First-principles data

Compound; Case; Theory; Remark; a-axis high-frequency permittivity ε_∞; Clamped-ion permittivity along the b axis; Optical dielectric constant along the c axis
rutile TiO2 with 2 Y for Ti and 1 O vacancy in 8 formula units; lowest arrangement found, (110) film clamped to the lattice of RuO2, space group Cm, the ideal rutile cell's axes a ≤ b; r²SCAN+rVV10; "not checked against measurements; the rutile cell is partly reconstructed; for one orientation of the dopants; from finite fields, so perhaps 2-3% low"; 4.71; 4.99; 5.36
anatase TiO2 with 1 Ba for Ti and 2 F for O in 8 formula units; lowest arrangement found, stress-free, space group P-42m, the ideal anatase cell's axes a ≤ b; PBEsol on r²SCAN+rVV10 geometries; this method missed its lab check; 5.58; 5.58; 5.39
perovskite BaTiO3 with 1 Y for Ti and 1 F for O in 8 formula units; lowest arrangement found, stress-free, space group P1, pseudocubic axes a ≤ b ≤ c; PBEsol on r²SCAN+rVV10 geometries; this method missed its lab check; 5.40; 5.33; 5.21
perovskite SrTiO3 with 3 Ba for Sr in 4 formula units; lowest arrangement found, (001) film clamped to the lattice of SrMoO3, space group Pm, pseudocubic axes a ≤ b; PBEsol on r²SCAN+rVV10 geometries; "this method missed its lab check; for one orientation of the dopants"; 6.12; 6.12; 5.86
Ruddlesden-Popper Ba2SnO4; stress-free, space group I4/mmm, the ideal Ruddlesden-Popper cell's axes a ≤ b; DFT-LDA; the same calculation in PBEsol on the r2SCAN+rVV10 structure missed its lab check; 4.31; 4.31; 4.47
(110)-oriented TiO2/GeO2 superlattice in the rutile structure; 3 and 1 cation planes in turn, stress-free, space group Pmmm, the ideal rutile cell's axes a ≤ b; PBEsol on r²SCAN+rVV10 geometries; this method missed its lab check; 6.51; 6.51; 7.84
anatase-type TiO2 with Ti-site co-doping by 1 Sr and 2 Ta per 16 formula units; lowest-energy configuration found, zero stress, space group C2, axes of the ideal anatase cell with a ≤ b; PBEsol on r²SCAN+rVV10 geometries; this method missed its lab check; 6.22; 6.22; 5.66
rutile-phase TiO2 with 1 substitutional Zr on the Ti sublattice per 8-formula-unit supercell; (110) film at +2% biaxial strain, space group Cm, the ideal rutile cell's axes a ≤ b; GGA-PBEsol; "the same calculation in PBEsol on the r2SCAN+rVV10 structure missed its lab check; for one orientation of the dopants"; 6.42; 6.42; 7.73
rutile-structured TiO2 with 2 yttrium substituted for titanium and 1 missing oxygen atom per 24 formula units; most stable of the configurations tested, unstressed P1 structure, axes as in ideal rutile with a ≤ b; PBEsol on r²SCAN+rVV10 geometries; "this method missed its lab check; the rutile cell can't hold a distortion that may lower it"; 6.43; 6.44; 7.56
rutile-type TiO2; (001) thin film, -0.5% in-plane biaxial strain, P42/mnm structure, parent rutile axes a ≤ b; PBEsol on r²SCAN+rVV10 geometries; this method missed its lab check; 7.46; 7.46; 8.82
perovskite phase of CaTiO3; (001) film at +2% biaxial strain, space group Pmn21, pseudocubic axes a ≤ b; GGA-PBEsol; the same calculation in PBEsol on the r2SCAN+rVV10 structure missed its lab check; 5.76; 5.76; 6.07
rutile TiO2 with 2 La for Ti and 1 O vacancy in 8 formula units; lowest arrangement found, (001) film at +2% biaxial strain, space group P1, the ideal rutile cell's axes a ≤ b; GGA-PBEsol; "the same calculation in PBEsol on the r2SCAN+rVV10 structure missed its lab check; the rutile cell is partly reconstructed"; 4.91; 5.02; 5.49
(110)-oriented TiO2/HfO2 superlattice in the rutile structure; alternating 2 and 1 cation layers, zero stress, space group P-1, ideal rutile axes with a ≤ b; DFT-LDA; "the same calculation in PBEsol on the r2SCAN+rVV10 structure missed its lab check; the rutile cell can't hold a distortion that may lower it"; 5.91; 5.87; 7.02
anatase TiO2 with 1 Y for Ti and 1 interstitial Li in 8 formula units; lowest arrangement found, stress-free, space group Cm, the ideal anatase cell's axes a ≤ b; DFT-LDA; "the same calculation in PBEsol on the r2SCAN+rVV10 structure missed its lab check; functionals give different space groups"; 6.20; 6.11; 5.55
SrTiO3 in the perovskite structure with 1 Zn and 2 La substituting for Ti and Sr, respectively, per 8 f.u.; stress-free P1 cell, most stable ordering found, pseudocubic frame with a ≤ b ≤ c; DFT-LDA; the same calculation in PBEsol on the r2SCAN+rVV10 structure missed its lab check; 5.97; 6.03; 5.99
perovskite phase of BaSnO3; (110) film at 0% biaxial strain, space group Pm-3m, pseudocubic axes a ≤ b; PBEsol on r²SCAN+rVV10 geometries; this method missed its lab check; 4.95; 4.95; 4.95
NaCl-type MgO; (001) epilayer with +1% biaxial strain, sp. gr. I4/mmm, pseudocubic a ≤ b; PBEsol on r²SCAN+rVV10 geometries; this method missed its lab check; 3.18; 3.18; 3.14
perovskite (SrZrO3)_8 containing 2 substitutional Ca at Sr positions; single SQS, zero stress, space group P21/m, pseudocubic axes a ≤ b ≤ c; PBEsol on r²SCAN+rVV10 geometries; this method missed its lab check; 4.65; 4.67; 4.71
rutile TiO2 with 1 Hf for Ti in 8 formula units; (110) film clamped to the lattice of IrO2, space group Imm2, the ideal rutile cell's axes a ≤ b; r²SCAN+rVV10; "not checked against measurements; functionals give different space groups; for one orientation of the dopants; from finite fields, so perhaps 2-3% low"; 6.19; 6.19; 6.71
rutile TiO2 with 1 Mg for Ti and 1 O vacancy in 8 formula units; lowest arrangement found, (110) film clamped to the lattice of SnO2, space group P1, the ideal rutile cell's axes a ≤ b; GGA-PBEsol; "the same calculation in PBEsol on the r2SCAN+rVV10 structure missed its lab check; for one orientation of the dopants"; 5.57; 5.55; 5.81
perovskite (SrTiO3)_4 containing 1 substitutional Zr at Ti positions; P1 phase, (111) thin film with -2% in-plane biaxial strain, axes a_pc ≤ b_pc ≤ c_pc; PBEsol on r²SCAN+rVV10 geometries; "this method missed its lab check; for one orientation of the dopants"; 5.74; 5.76; 5.64
anatase TiO2 supercell of 16 formula units with 1 Ba substituting for Ti and 2 F for O; minimum-energy configuration among those examined, no residual stress, sp. gr. P-4m2, anatase parent-cell axes (a ≤ b); PBEsol on r²SCAN+rVV10 geometries; this method missed its lab check; 6.20; 6.20; 5.86
perovskite phase of BaTiO3; biaxially strained (001) film, ε = +1%, Amm2 structure, pseudocubic axes a_pc ≤ b_pc; PBEsol on r²SCAN+rVV10 geometries; this method missed its lab check; 5.71; 5.71; 6.26
anatase TiO2 with 1 Si for Ti in 8 formula units; (101) film at -2% biaxial strain, space group Cm, the ideal anatase cell's axes; DFT-LDA; the same calculation in PBEsol on the r2SCAN+rVV10 structure missed its lab check; 6.27; 6.47; 5.97
rutile-phase TiO2 with 1 substitutional Sn on the Ti sublattice per 8-formula-unit supercell; coherent (101) epilayer on SnO2 substrate, SG P1, ideal rutile crystal axes; DFT-LDA; "the same calculation in PBEsol on the r2SCAN+rVV10 structure missed its lab check; for one orientation of the dopants"; 6.22; 6.18; 7.85
anatase TiO2 with 2 Al for Ti and 1 O vacancy in 16 formula units; lowest arrangement found, stress-free, space group P2/m, the ideal anatase cell's axes a ≤ b; PBEsol on r²SCAN+rVV10 geometries; "this method missed its lab check; its symmetry isn't settled"; 6.11; 5.94; 5.71
rutile TiO2 with 2 Ga for Ti and 1 O vacancy in 8 formula units; lowest arrangement found, (110) film at +2% biaxial strain, space group P1, the ideal rutile cell's axes a ≤ b; PBEsol on r²SCAN+rVV10 geometries; "this method missed its lab check; for one orientation of the dopants"; 5.75; 5.97; 6.88
rutile-type TiO2; (111) thin film with 25% of the strain needed to lattice-match RuO2, C2/m structure, referred to ideal rutile axes a ≤ b; PBEsol on r²SCAN+rVV10 geometries; "this method missed its lab check; its symmetry isn't settled"; 7.41; 7.41; 8.81
rutile-type TiO2; (111) film coherently strained to WO2, space group C2/c, ideal rutile axes with a ≤ b; DFT-LDA; the same calculation in PBEsol on the r2SCAN+rVV10 structure missed its lab check; 6.35; 6.35; 8.18
a (100) superlattice of rutile TiO2 and HfO2; 3 and 3 cation planes in turn, stress-free, space group P2, the ideal rutile cell's axes; PBEsol on r²SCAN+rVV10 geometries; this method missed its lab check; 5.60; 5.78; 6.15
perovskite (SrTiO3)_4 containing 3 substitutional Ba at Sr positions; lowest arrangement found, (001) film at +1% biaxial strain, space group Pmm2, pseudocubic axes a ≤ b; DFT-LDA; "the same calculation in PBEsol on the r2SCAN+rVV10 structure missed its lab check; for one orientation of the dopants"; 6.01; 6.01; 6.43
perovskite superlattice with SrTiO3 and BaZrO3 layered parallel to the (110) plane; 1 and 1 cation planes in turn, stress-free, space group Fmm2, pseudocubic axes a ≤ b; PBEsol on r²SCAN+rVV10 geometries; this method missed its lab check; 5.33; 5.33; 4.94